Within MACE-MPA-0 (machine-learned potential), IrTiSi₂ (Pmc2₁) is found to have a lowest optical phonon at the zone centre (negative if imaginary) of 47.31 cm⁻¹.
InScN₂ (C2/m) was studied in GGA-PBEsol, where its lowest optical phonon at the zone centre (negative if imaginary) equals 124.3 cm⁻¹.